First-principles data

Compound	Space group	Functional	Computed bandgap [eV]
ScYSr3O6	R-3c, No. 167	DFT-HSE06	5.2
corundum-type Ta2Mg4O9	-	DFT-HSE06	6.0